Relaxed structures from a DFT study of these cases:
- N on O's site with added H near the interface of amorphous Al2O3 on amorphous InGaZn4O7
- N on O's site near the interface of amorphous Al2O3 on amorphous InGaZn4O7

They can include metastable forms and reference structures, such as a clean host or a free molecule. Learned potentials proposed many of the starting structures, and made any amorphous part.

A periodic cell (Al52Ga11HIn11NO154Zn44, charge +5, net moment 1 μB), relaxed in HSE06:
274
Lattice="11 0 0 0 11 0 0 0 25.5228" pbc="T T T"
Zn 3.546 4.307 0.004
Zn 0.583 1.308 0.14
O 5.473 3.755 0.12
O 8.612 7.748 0.235
Al 10.726 4.53 0.292
Zn 2.344 6.9 0.262
Zn 10.572 7.839 0.411
Zn 5.121 8.645 0.397
Ga 6.669 0.481 0.49
O 7.055 9.719 0.59
In 7.634 5.84 0.662
O 3.213 8.779 0.757
Zn 8.624 2.321 1.346
O 3.008 5.558 1.387
O 6.039 7.206 1.443
O 3.925 1.828 1.652
O 10.426 1.542 1.768
O 7.749 3.996 2.007
O 6.875 1.357 2.092
O 10.854 4.424 2.079
O 0.825 7.566 2.118
In 5.717 3.177 2.186
In 7.712 8.452 2.158
Zn 4.455 6.528 2.32
Zn 1.331 5.665 2.468
Zn 2.32 8.848 2.549
O 8.668 6.593 2.626
Zn 10.569 10.876 2.681
O 1.619 10.66 2.946
Ga 3.026 0.921 2.977
O 9.474 9.334 3.039
Zn 0.308 2.764 3.125
O 4.882 4.875 3.234
Zn 10.411 7.626 3.474
In 8.87 4.784 3.617
O 3.764 7.895 3.608
O 6.902 9.575 3.714
Zn 6.278 0.649 3.819
O 2.147 2.375 3.799
O 4.348 10.979 3.871
O 5.482 2.542 4.297
O 1.885 5.388 4.376
Zn 5.172 9.018 4.442
In 3.449 3.838 4.471
O 10.137 3.39 4.649
O 10.197 0.191 4.749
Zn 5.734 5.738 4.748
Ga 8.586 10.012 4.668
O 0.946 8.413 4.876
Zn 0.982 10.393 4.871
Zn 2.551 7.175 4.962
O 9.882 6.369 5.08
O 7.517 5 5.28
O 7.591 0.457 5.387
O 6.312 7.376 5.55
Zn 4.131 0.533 5.707
In 0.305 4.826 5.679
Zn 9.338 1.56 5.907
Ga 8.088 6.851 5.909
O 4.571 4.659 5.987
O 8.864 8.697 5.977
O 2.274 0.127 6.146
In 6.377 3.232 6.116
O 4.815 9.689 6.374
In 10.753 7.951 6.524
O 1.61 3.523 6.657
O 3.172 7.465 6.799
O 5.249 1.501 6.917
Zn 1.426 1.611 6.931
Zn 2.715 9.382 6.94
Zn 6.479 10.882 6.899
Zn 5.157 7.917 7.093
O 8.193 2.599 7.15
O 0.409 6.109 7.426
O 10.652 1.298 7.604
Zn 4.444 5.226 7.822
O 8.522 6.845 7.773
O 0.916 9.101 7.791
O 5.815 3.856 8.226
Zn 2.065 6.904 8.294
Zn 4.463 2.305 8.474
Ga 1.736 3.83 8.462
Zn 9.733 2.745 8.552
O 5.477 6.714 8.559
O 7.016 10.206 8.572
Zn 0.104 10.669 8.573
O 2.559 2.17 8.828
Zn 7.159 2.594 8.835
Zn 7.095 5.72 8.901
Zn 9.999 5.718 8.863
In 8.237 8.619 8.911
O 2.913 5.077 9.049
O 0.15 3.925 9.382
O 8.464 4.49 9.391
O 9.535 10.083 9.712
O 5.674 1.671 9.952
O 4.551 9.266 9.951
O 2.421 7.481 10.066
Zn 5.776 10.683 10.083
O 8.618 2.102 10.182
O 10.375 7.08 10.207
O 1.219 10.884 10.228
Zn 5.467 7.659 10.311
O 7.407 7.363 10.381
Ga 8.523 0.343 10.686
In 2.733 9.498 10.771
In 2.161 1.649 10.854
Zn 3.1 5.091 11.034
Ga 0.953 7.147 11.093
Ga 8.273 3.784 11.164
Zn 0.102 4.264 11.34
Zn 10.727 9.852 11.327
Ga 5.31 2.699 11.415
O 3.554 3.218 11.453
O 6.471 4.133 11.506
O 7.095 10.614 11.518
Zn 8.899 7.113 11.602
O 3.562 0.307 11.691
O 9.405 5.055 11.911
O 1.362 5.566 12.048
O 1.195 8.727 12.017
O 0.658 2.522 12.106
O 9.662 0.29 12.225
O 5.109 6.875 12.281
N 3.908 6.3 12.459
O 9.479 8.684 12.604
O 8.463 2.748 12.935
Zn 6.531 5.502 12.919
Ga 10.102 1.874 12.956
Zn 8.09 9.921 13.027
O 5.525 1.857 13.198
Al 4.183 0.59 13.272
O 3.195 6.813 13.454
H 5.58 7.948 13.582
O 7.927 6.528 13.748
Zn 0.118 8.745 13.708
Zn 9.646 5.624 13.809
Al 1.569 5.609 13.94
Zn 1.578 2.667 14.043
Ga 7.15 2.58 14.191
Zn 4.369 3.178 14.243
O 2.995 1.328 14.346
O 2.818 4.263 14.271
O 0.12 4.388 14.288
O 0.201 6.915 14.25
O 4.247 10.2 14.317
O 6.232 4.206 14.416
O 1.054 10.227 14.439
O 5.773 8.072 14.529
O 10.767 1.827 14.649
O 7.223 10.296 14.718
Al 7.445 7.458 15.198
Zn 3.788 7.455 15.3
Al 2.634 10.579 15.259
Al 0.144 0.336 15.448
Al 5.618 9.787 15.385
O 7.712 1.789 15.768
O 1.841 5.978 15.821
Al 10.845 3.797 15.96
Al 0.262 6.752 16.041
O 8.899 8.026 15.972
Al 8.016 0.078 16.07
O 9.735 10.597 16.131
O 4.692 3.27 16.221
Al 2.901 4.475 16.178
Al 5.989 4.772 16.162
O 4.32 5.775 16.231
O 2.982 9.019 16.202
O 1.544 3.255 16.265
O 6.813 6.364 16.384
O 1.511 0.53 16.509
O 10.137 5.469 16.52
O 5.36 0.166 16.615
O 6.162 8.81 16.801
O 7.52 4.142 16.934
O 0.404 8.254 16.978
Al 9.794 9.036 17.025
O 9.934 2.889 17.112
Al 4.981 1.803 17.217
Al 1.803 1.991 17.485
Al 8.092 2.542 17.491
Al 8.662 5.348 17.571
Al 2.017 8.734 17.694
O 7.722 10.832 17.79
Al 3.748 6.088 17.949
O 3.421 1.53 17.993
O 3.061 4.51 18.028
Al 6.525 7.405 17.963
Al 6.082 10.158 18.092
O 6.323 2.338 18.242
O 2.629 7.283 18.479
O 7.941 6.567 18.642
O 5.283 6.317 18.655
O 9.589 9.388 18.726
O 2.199 10.107 18.752
O 8.938 1.794 18.945
O 1.149 2.745 18.917
Al 10.309 2.998 19.052
O 9.265 4.487 19.058
O 6.041 8.719 19.178
Al 8.994 0.06 19.28
Al 3.397 0.311 19.298
O 5.153 0.084 19.38
Al 2.581 4.026 19.711
Al 5.912 3.007 19.801
O 1.21 5.29 19.959
O 0.829 8.379 20.076
Al 10.092 8.402 20.089
O 4.098 3.012 20.163
O 6.644 4.569 20.17
Al 8.343 5.531 20.196
O 10.721 0.234 20.267
Al 5.38 5.768 20.339
Al 2.071 6.972 20.28
Al 1.206 10.127 20.425
O 9.55 6.85 20.532
O 3.659 5.514 20.588
O 7.819 10.755 20.575
Al 5.109 8.531 20.658
O 2.513 0.331 20.805
O 10.564 3.043 20.89
O 3.367 8.253 20.937
Al 6.183 0.249 20.968
O 6.054 1.985 21.212
O 5.956 7.09 21.309
Al 0.536 4.448 21.353
Al 10.779 1.445 21.642
O 9.552 9.102 21.63
O 5.34 9.89 21.701
Al 4.431 2.535 21.896
O 2.172 3.787 21.869
O 8.391 5.522 22.051
O 1.859 6.591 22.077
Al 9.074 7.255 22.226
Al 8.495 10.442 22.238
O 0.991 10.012 22.355
O 9.278 1.112 22.503
Al 3.299 5.297 22.478
Al 2.395 0.267 22.591
Al 3.005 8.023 22.722
O 4.036 1.067 22.767
O 4.765 4.055 22.78
O 1.127 1.599 22.855
O 10.802 4.795 22.931
O 6.891 0.248 22.978
O 4.235 6.778 23.149
O 7.696 7.87 23.093
Al 6.02 7.182 23.183
O 10.477 7.456 23.304
O 7.578 3.348 23.399
Al 8.977 4.544 23.351
Al 10.683 9.258 23.399
Al 5.105 10.478 23.415
Al 7.926 1.625 23.519
O 3.298 9.78 23.47
Al 0.848 6.31 23.627
Al 1.65 3.226 23.674
O 9.04 9.915 23.893
Al 6.068 4.169 24.018
O 2.291 5.02 24.006
O 5.794 8.82 24.125
O 1.96 7.819 24.172
O 6.538 5.827 24.289
Al 7.777 8.871 24.59
O 3.029 2.682 24.654
O 0.414 3.12 25.024
Al 2.153 9.524 24.982
O 5.07 0.348 25.086
O 9.109 4.721 25.118
O 0.346 9.483 25.102
O 8.03 1.443 25.243
O 2.2 0.285 25.424
O 0.419 6.092 25.411
Al 3.64 1.317 25.496

A periodic cell (Al52Ga11HIn11NO154Zn44, charge +4, net moment 2 μB), relaxed in HSE06:
274
Lattice="11 0 0 0 11 0 0 0 25.5228" pbc="T T T"
Zn 3.554 4.263 0.044
O 5.472 3.726 0.119
Zn 2.451 6.822 0.136
Zn 0.579 1.281 0.164
Al 10.718 4.543 0.291
O 8.627 7.782 0.274
Zn 10.596 7.861 0.438
Zn 5.137 8.671 0.422
Ga 6.672 0.477 0.488
O 7.041 9.713 0.634
In 7.638 5.875 0.677
O 3.218 8.749 0.75
Zn 8.658 2.28 1.35
O 3.02 5.567 1.392
O 6.061 7.239 1.483
O 3.96 1.832 1.656
O 10.459 1.526 1.822
O 7.794 3.973 1.981
O 6.91 1.346 2.091
O 10.87 4.44 2.086
O 0.804 7.612 2.149
In 5.76 3.165 2.177
In 7.753 8.477 2.232
Zn 4.456 6.557 2.325
Zn 1.343 5.728 2.455
Zn 2.325 8.86 2.531
O 8.675 6.585 2.628
Zn 10.637 10.9 2.833
Ga 3.067 0.943 2.989
O 1.681 10.668 3.038
Zn 0.382 2.771 3.135
O 4.927 4.876 3.167
O 9.498 9.355 3.198
In 9.002 4.75 3.521
Zn 10.476 7.68 3.564
O 3.798 7.941 3.608
O 2.214 2.409 3.806
O 6.974 9.624 3.793
O 4.408 0.018 3.868
Zn 6.379 0.684 3.853
O 5.532 2.555 4.29
Zn 5.169 9.145 4.341
O 1.941 5.459 4.363
In 3.499 3.893 4.468
Zn 5.884 5.699 4.619
O 10.258 3.439 4.661
O 10.327 0.23 4.838
Ga 8.675 10.062 4.832
O 0.97 8.449 4.921
Zn 2.6 7.264 5.017
Zn 1.133 10.417 5.026
O 9.934 6.434 5.103
O 7.625 4.851 5.191
O 7.681 0.548 5.419
O 6.587 7.296 5.424
Zn 4.204 0.543 5.71
In 0.413 4.868 5.705
O 4.661 4.763 5.905
Ga 8.21 6.551 5.914
Zn 9.472 1.642 5.952
In 6.445 3.219 6.109
O 2.419 0.101 6.321
O 5.064 9.726 6.325
O 9.033 8.985 6.377
In 10.899 8.034 6.64
O 1.73 3.566 6.685
O 3.302 7.544 6.805
Zn 5.305 7.85 6.793
O 5.264 1.553 6.922
Zn 6.562 0.021 6.965
Zn 1.608 1.647 7.066
O 8.292 2.661 7.157
O 0.534 6.165 7.413
Zn 3.132 9.499 7.382
O 10.784 1.332 7.615
Zn 4.494 5.304 7.748
O 8.643 6.742 7.707
O 1.15 9.101 7.957
O 5.837 3.921 8.137
Zn 2.179 7 8.325
O 5.585 6.799 8.384
Zn 4.5 2.418 8.481
Ga 1.805 3.905 8.505
In 8.36 8.759 8.523
Zn 9.839 2.696 8.629
Zn 0.231 10.711 8.602
O 7.151 10.472 8.692
Zn 7.242 2.809 8.846
O 2.612 2.252 8.917
Zn 10.072 5.695 8.854
O 2.994 5.179 9.012
Zn 7.181 5.863 8.95
O 4.294 9.543 9.277
O 0.192 4.02 9.374
O 8.454 4.525 9.424
O 9.612 10.065 9.591
Zn 5.57 8.123 9.803
O 5.708 1.805 9.928
O 8.622 2.076 10.127
O 7.473 7.601 10.098
Zn 5.517 10.862 10.091
O 10.499 7.06 10.174
O 2.558 7.493 10.165
O 1.239 0.044 10.303
Ga 8.312 0.238 10.373
In 2.68 9.564 10.631
In 2.253 1.755 11.041
Zn 3.252 5.291 11.019
Ga 1.019 7.215 11.136
Ga 8.349 3.763 11.191
Zn 10.656 9.946 11.296
Ga 5.368 2.755 11.439
O 3.649 3.392 11.414
Zn 0.187 4.415 11.4
Zn 8.906 7.177 11.399
O 6.936 10.53 11.37
O 3.767 0.198 11.525
O 6.556 4.147 11.505
O 4.959 7.595 11.785
O 9.426 5.142 11.857
O 9.45 0.278 12.044
O 0.54 2.604 11.979
N 4.841 6.385 11.989
O 1.114 8.844 11.978
O 1.542 5.703 12.125
O 9.324 8.676 12.55
Ga 10.063 1.782 12.847
O 8.469 2.757 12.92
Zn 7.98 10.022 12.909
Zn 6.535 5.427 12.959
O 5.579 1.79 13.14
Al 4.141 0.594 13.198
H 5.654 8.161 13.483
O 2.928 1.737 13.63
Zn 10.869 8.666 13.664
Zn 9.587 5.515 13.798
O 7.881 6.467 13.785
Zn 1.357 2.835 14.038
Al 1.77 6.01 14.049
O 2.793 7.519 13.97
Ga 7.109 2.529 14.139
Zn 4.2 3.209 14.115
O 4.139 10.161 14.221
O 2.77 4.495 14.293
O 0.101 6.849 14.28
O 10.897 1.454 14.398
O 6.156 4.14 14.409
O 10.803 4.16 14.383
O 5.798 8.099 14.437
O 1.082 9.875 14.581
O 7.111 10.37 14.63
Al 2.66 9.165 14.667
Al 7.448 7.418 15.221
Zn 4.183 7.194 15.291
Al 5.547 9.819 15.364
Al 0.226 0.152 15.465
O 7.705 1.795 15.737
O 9.65 10.442 15.911
Al 8.007 0.072 15.974
O 1.653 5.88 15.979
O 8.942 7.874 16.02
O 4.573 3.175 16.135
Al 10.796 3.888 16.103
Al 0.122 6.757 16.087
Al 2.788 4.421 16.19
Al 5.91 4.676 16.155
O 1.474 3.171 16.252
O 4.248 5.623 16.3
O 6.603 6.362 16.319
O 3.201 8.739 16.301
O 5.309 0.14 16.601
O 10.077 5.479 16.671
O 6.258 8.82 16.726
O 0.914 0.511 16.955
O 7.44 4.138 16.975
O 0.406 8.275 16.976
Al 9.783 9.035 16.997
Al 4.844 1.764 17.18
O 9.842 2.94 17.188
Al 1.613 1.934 17.546
Al 8.009 2.496 17.477
Al 8.622 5.273 17.662
Al 2.05 8.673 17.67
O 7.719 10.891 17.726
Al 6.436 7.383 17.923
O 3.286 1.48 17.963
Al 3.63 6.045 17.968
Al 6.082 10.176 18.038
O 2.994 4.449 18.053
O 6.199 2.335 18.201
O 2.514 7.213 18.543
O 7.817 6.517 18.621
O 5.162 6.359 18.669
O 9.535 9.396 18.699
O 2.249 9.983 18.797
O 8.835 1.812 18.996
O 1.072 2.806 18.974
Al 10.215 2.997 19.111
O 5.969 8.73 19.116
O 9.195 4.49 19.175
O 5.128 0.092 19.344
Al 8.969 0.072 19.259
Al 3.36 0.274 19.263
Al 2.483 3.98 19.7
Al 5.82 3.007 19.768
O 1.144 5.27 20.024
O 0.75 8.354 20.136
Al 10.022 8.435 20.088
O 4.015 2.989 20.176
O 6.544 4.572 20.179
Al 8.228 5.553 20.231
O 10.693 0.214 20.262
Al 5.297 5.787 20.337
Al 1.995 6.952 20.307
Al 1.191 10.093 20.401
O 9.39 6.916 20.515
O 3.6 5.49 20.633
Al 5.063 8.542 20.624
O 7.785 10.74 20.558
O 2.474 0.334 20.781
Al 6.146 0.254 20.914
O 10.509 3.007 20.954
O 3.33 8.246 20.951
O 6.009 1.986 21.184
O 5.914 7.105 21.305
Al 0.489 4.402 21.397
Al 10.761 1.399 21.66
O 9.516 9.122 21.654
O 5.314 9.899 21.678
Al 4.398 2.53 21.895
O 2.12 3.768 21.945
O 8.352 5.531 22.076
O 1.83 6.586 22.112
Al 9.029 7.272 22.232
Al 8.443 10.444 22.24
O 0.969 10.009 22.348
O 9.25 1.091 22.508
Al 3.262 5.286 22.499
Al 2.373 0.253 22.565
Al 2.975 8.025 22.722
O 4.005 1.064 22.771
O 4.733 4.041 22.804
O 1.102 1.565 22.892
O 6.86 0.259 22.979
O 10.766 4.808 22.964
O 7.664 7.866 23.125
O 4.203 6.782 23.178
Al 5.986 7.193 23.192
O 10.44 7.465 23.305
O 7.562 3.349 23.413
Al 8.951 4.552 23.364
Al 10.649 9.272 23.391
Al 5.09 10.488 23.402
Al 7.908 1.624 23.52
O 3.275 9.788 23.476
Al 0.802 6.321 23.634
Al 1.632 3.203 23.705
O 9.003 9.922 23.905
Al 6.049 4.172 24.023
O 2.284 5.027 24.058
O 5.774 8.838 24.135
O 1.923 7.838 24.172
O 6.502 5.836 24.314
Al 7.766 8.873 24.619
O 2.999 2.659 24.692
Al 2.14 9.522 24.994
O 5.071 0.347 25.088
O 0.388 3.106 25.05
O 9.098 4.748 25.127
O 0.329 9.512 25.094
O 8.039 1.43 25.242
O 0.416 6.107 25.431
O 2.207 0.261 25.516
Al 3.64 1.299 25.516

A periodic cell (Al52Ga11HIn11NO154Zn44, charge +3, net moment 1 μB), relaxed in HSE06:
274
Lattice="11 0 0 0 11 0 0 0 25.5228" pbc="T T T"
Al 3.638 1.319 -0.002
Zn 3.545 4.319 0.021
O 5.476 3.779 0.129
Zn 0.582 1.311 0.165
O 8.609 7.773 0.225
Al 10.718 4.55 0.304
Zn 2.327 6.913 0.277
Zn 10.567 7.876 0.421
Zn 5.123 8.662 0.398
Ga 6.671 0.494 0.482
O 7.037 9.727 0.591
In 7.632 5.861 0.677
O 3.216 8.796 0.759
Zn 8.649 2.305 1.368
O 3.012 5.581 1.4
O 6.049 7.234 1.451
O 3.96 1.845 1.661
O 10.46 1.551 1.815
O 7.794 3.996 2.018
O 6.899 1.369 2.08
O 10.879 4.453 2.093
O 0.851 7.603 2.112
In 5.754 3.196 2.191
In 7.754 8.48 2.165
Zn 4.46 6.559 2.331
Zn 1.351 5.705 2.506
O 8.675 6.606 2.598
Zn 2.351 8.88 2.563
Zn 10.68 10.911 2.794
Ga 3.082 0.96 3.009
O 9.53 9.368 3.049
O 1.696 10.685 3.04
Zn 0.362 2.791 3.146
O 4.915 4.896 3.207
Zn 10.488 7.691 3.53
In 8.954 4.807 3.603
O 3.803 7.941 3.614
O 6.975 9.635 3.705
Zn 6.356 0.7 3.842
O 2.208 2.423 3.812
O 4.415 0.027 3.879
O 5.561 2.581 4.293
O 1.942 5.459 4.398
Zn 5.226 9.088 4.384
In 3.49 3.897 4.498
O 10.224 3.42 4.669
Zn 5.846 5.735 4.685
Ga 8.672 10.042 4.687
O 10.326 0.189 4.815
O 0.967 8.437 4.881
O 9.941 6.382 5.047
Zn 2.607 7.276 5.03
Zn 1.135 10.401 5.033
O 7.601 4.988 5.263
O 7.708 0.515 5.365
O 6.453 7.382 5.436
Zn 4.209 0.525 5.735
In 0.378 4.866 5.715
Zn 9.457 1.609 5.932
Ga 8.198 6.85 5.896
O 4.646 4.739 5.954
O 8.958 8.732 5.998
In 6.459 3.264 6.12
O 2.41 0.113 6.324
O 5.032 9.737 6.312
In 10.854 8.035 6.596
O 1.711 3.579 6.689
O 3.261 7.572 6.831
O 5.319 1.546 6.908
Zn 5.269 7.918 6.923
Zn 6.6 10.954 6.89
Zn 1.579 1.655 7.05
O 8.273 2.635 7.148
O 0.482 6.179 7.422
Zn 3.057 9.509 7.432
O 10.755 1.357 7.613
Zn 4.496 5.287 7.795
O 8.615 6.857 7.753
O 1.035 9.158 7.867
O 5.857 3.918 8.182
Zn 2.144 6.956 8.31
O 5.561 6.794 8.445
Zn 4.52 2.376 8.465
Ga 1.823 3.903 8.513
Zn 9.823 2.773 8.592
O 7.115 10.283 8.574
Zn 0.194 10.737 8.613
Zn 7.233 2.733 8.847
O 2.623 2.235 8.876
Zn 10.059 5.737 8.896
In 8.312 8.645 8.872
O 2.994 5.177 9.041
Zn 7.15 5.803 8.972
O 4.27 9.513 9.292
O 0.214 4.027 9.383
O 8.492 4.509 9.392
O 9.595 10.1 9.657
O 5.726 1.714 9.895
Zn 5.657 10.739 9.927
Zn 5.386 7.923 10.012
O 8.66 2.099 10.139
O 2.462 7.545 10.102
O 10.414 7.116 10.226
O 1.247 0 10.289
O 7.395 7.426 10.29
Ga 8.437 0.316 10.54
In 2.728 9.543 10.725
In 2.262 1.726 10.976
Zn 3.388 5.318 11.078
Ga 0.987 7.208 11.134
Ga 8.361 3.767 11.191
Zn 10.699 9.931 11.333
O 7.005 10.527 11.334
Ga 5.386 2.669 11.417
O 3.665 3.317 11.408
Zn 0.261 4.377 11.401
O 6.568 4.067 11.492
O 3.7 0.221 11.603
Zn 8.847 7.078 11.583
O 9.494 5.078 11.85
O 4.899 7.672 11.908
O 0.608 2.572 12.011
N 4.816 6.337 12.022
O 1.123 8.819 12.028
O 9.524 0.286 12.131
O 1.542 5.708 12.121
O 9.322 8.676 12.591
Ga 10.116 1.82 12.916
O 8.503 2.746 12.934
Zn 6.354 5.481 12.904
Zn 7.96 9.983 12.932
O 5.624 1.741 13.128
Al 4.147 0.598 13.255
H 5.631 8.089 13.387
O 7.903 6.383 13.701
Zn 10.873 8.649 13.698
Zn 9.593 5.429 13.8
O 3.02 1.737 13.85
Al 1.78 6.002 14.031
O 2.779 7.513 13.991
Ga 7.121 2.527 14.122
Zn 1.427 2.813 14.063
Zn 4.254 3.246 14.104
O 4.141 10.129 14.231
O 2.782 4.495 14.286
O 0.1 6.819 14.284
O 6.163 4.126 14.397
O 10.823 4.115 14.386
O 5.852 8.092 14.36
O 10.949 1.459 14.451
O 1.083 9.864 14.618
O 7.111 10.389 14.628
Al 2.662 9.149 14.688
Al 7.465 7.355 15.117
Zn 4.249 7.186 15.204
Al 5.556 9.806 15.341
Al 0.238 0.143 15.504
O 7.723 1.803 15.736
O 9.65 10.446 15.918
Al 8.006 0.079 15.972
O 1.663 5.855 15.988
O 8.894 7.895 15.973
Al 10.825 3.887 16.108
Al 5.915 4.679 16.139
Al 0.152 6.737 16.084
O 4.582 3.212 16.163
Al 2.822 4.409 16.185
O 1.496 3.172 16.27
O 4.26 5.647 16.269
O 6.623 6.361 16.276
O 3.188 8.717 16.317
O 5.316 0.158 16.577
O 10.077 5.483 16.657
O 6.178 8.821 16.724
O 0.895 0.512 17.006
O 7.441 4.142 16.971
O 0.383 8.259 16.976
Al 9.755 9.017 16.977
Al 4.848 1.772 17.167
O 9.853 2.956 17.192
Al 8.014 2.504 17.466
Al 1.619 1.938 17.558
Al 8.625 5.275 17.649
Al 2.034 8.676 17.668
O 7.71 10.871 17.719
Al 3.62 6.086 17.916
Al 6.437 7.393 17.887
O 3.293 1.483 17.959
Al 6.062 10.172 18.016
O 3.012 4.479 18.05
O 6.208 2.328 18.197
O 2.501 7.221 18.547
O 5.152 6.382 18.638
O 7.814 6.522 18.596
O 9.533 9.393 18.684
O 2.246 9.982 18.799
O 8.84 1.809 18.978
O 1.081 2.826 18.978
Al 10.217 3.003 19.104
O 5.996 8.736 19.116
Al 8.965 0.069 19.239
O 9.193 4.497 19.171
O 5.121 0.087 19.332
Al 3.357 0.274 19.255
Al 2.495 4.009 19.693
Al 5.821 3.015 19.754
O 1.142 5.285 20.026
O 0.751 8.361 20.14
Al 10.024 8.445 20.077
O 4.021 3.002 20.166
O 6.539 4.585 20.159
Al 8.222 5.566 20.217
O 10.694 0.218 20.256
Al 5.29 5.802 20.302
Al 2.001 6.962 20.309
Al 1.191 10.101 20.399
O 9.379 6.931 20.497
O 3.6 5.498 20.628
Al 5.074 8.551 20.613
O 7.79 10.751 20.552
O 2.475 0.344 20.775
Al 6.147 0.259 20.889
O 10.506 3.009 20.946
O 3.341 8.255 20.953
O 6.011 1.989 21.169
O 5.919 7.105 21.281
Al 0.491 4.401 21.391
O 9.527 9.134 21.644
Al 10.764 1.403 21.653
O 5.323 9.91 21.669
Al 4.401 2.538 21.883
O 2.127 3.773 21.931
O 8.362 5.537 22.065
O 1.842 6.603 22.113
Al 9.038 7.277 22.219
Al 8.447 10.452 22.231
O 0.97 10.026 22.345
O 9.255 1.098 22.506
Al 3.268 5.292 22.492
Al 2.375 0.265 22.561
Al 2.991 8.022 22.73
O 4.007 1.073 22.759
O 4.737 4.042 22.8
O 1.106 1.58 22.885
O 6.867 0.266 22.984
O 10.767 4.812 22.955
O 7.662 7.89 23.083
O 4.22 6.776 23.161
Al 5.994 7.192 23.167
O 10.453 7.47 23.289
O 7.562 3.353 23.405
Al 8.953 4.56 23.362
Al 10.652 9.278 23.378
Al 5.093 10.503 23.392
Al 7.916 1.63 23.523
O 3.277 9.797 23.469
Al 0.823 6.326 23.637
Al 1.64 3.219 23.701
O 9.008 9.927 23.894
Al 6.052 4.183 24.018
O 2.275 5.028 24.041
O 5.769 8.838 24.114
O 1.948 7.834 24.19
O 6.53 5.842 24.284
Al 7.752 8.883 24.586
O 3.012 2.683 24.692
O 0.396 3.126 25.046
Al 2.143 9.539 24.985
O 5.069 0.369 25.078
O 9.097 4.736 25.13
O 0.332 9.51 25.081
O 8.045 1.45 25.247
O 0.395 6.119 25.42
O 2.2 0.283 25.492
